Simulation summary

At the r2SCAN+D4 level, a neutral H vacancy in perovskite CsCaH3 (space group Pm-3m) (40-atom cell, from the pure elements) (remark: doubtful: it includes the strain energy of another functional's geometry) shows a ΔE<sub>f</sub> of 1.40 eV.
At the DFT-PBEsol level, gallium-site silicon in tetragonal In<sub>2</sub>GaP<sub>2</sub>As (space group I-4m2, no. 119) (on 1 of 5 sublattice sites) shows a ΔE<sub>sub</sub> of 1.17 eV.
According to DFT-r2SCAN, the (110) surface of tetragonal MgPtIn (space group I4mm, no. 107) (14.7 Å thick film) has a work function φ of 4.23 eV.
At the DFT-r2SCAN level, a neutral yttrium antisite on the indium site (site 1 of 2) in trigonal YSc<sub>3</sub>In<sub>2</sub>N<sub>6</sub> (space group P3m1, no. 156) (supercell size: 48 atoms) shows an average nearest-neighbor outward relaxation at the defect site of 0.038 Å and a maximum host-atom displacement of 0.061 Å.
At the DFT-r2SCAN level, a neutral germanium antisite on the phosphorus site in a sheet of GeP (supercell size: 48 atoms) (remark: doubtful: a missing or small moment may come from starting with too little spin, or none) shows a work function φ of 5.70 eV.
At the DFT-PBEsol level, monoclinic Au<sub>7</sub>Ag<sub>5</sub> (space group C2/m, no. 12) shows a ΔH<sub>f</sub> of -0.05 eV per atom.
According to PET-MAD-S 1.6 (machine-learned potential), monoclinic Cd<sub>2</sub>Si<sub>2</sub>P<sub>3</sub>As (space group C2, no. 5) has a bulk modulus of 74 GPa.
At the DFT-r2SCAN level, the neutral helium interstitial in tetragonal Ca<sub>3</sub>MgIn<sub>12</sub> (space group P4/mmm, no. 123) (supercell size: 32 atoms) shows an electronic density of states near the Fermi level (within about 0.4 eV) of 0.414 states/eV per atom.
According to r2SCAN+D3(BJ), hexagonal Sc<sub>4</sub>SnBiN<sub>2</sub> (space group P-6m2, no. 187) has an electronic density of states near the Fermi level (within about 0.2 eV) of 0.447 states/eV per atom.
According to DFT-HSE06, EuAgSeF (space group P4/nmm) has a largest single-site spin moment (m<sub>max</sub>) of 6.851 μ_B.
According to DFT-PBEsol, lanthanum-site lutetium (site 1 of 2) in monoclinic La<sub>2</sub>TaNbO<sub>8</sub> (space group P2, no. 3) (on 1 of 4 sublattice sites) has a ΔE<sub>sub</sub> of 0.42 eV.
According to DFT-PBEsol, CaPtAs (space group P-6m2) has an electronic density of states near the Fermi level (within about 0.2 eV) of 0.439 states/eV per atom and an average Fermi velocity of 6.291 10⁵ m/s.
According to DFT-r2SCAN, a neutral Rh vacancy in ScRh3B4 (space group P63/m) (32-atom cell, from the pure elements) has a ΔE<sub>f</sub> of 3.45 eV.
At the HSEsol level, the (001) surface of orthorhombic YNiAl<sub>3</sub> (space group Pnma, no. 62) (15.8 Å thick film) (remark: doubtful: it includes the strain energy of another functional's geometry) shows a surface energy γ of 1.88 J/m2.
According to DFT-r2SCAN, the (101) surface of tetragonal Ga<sub>2</sub>Te<sub>5</sub> (space group I4/m, no. 87) (5.1 Å thick film) has an EA of 4.40 eV.
According to DFT-r2SCAN, the (11-20) surface of rhombohedral Y<sub>4</sub>RuCu<sub>2</sub>Zn (space group R-3m, no. 166) (7.3 Å thick film) has a work function φ of 3.36 eV.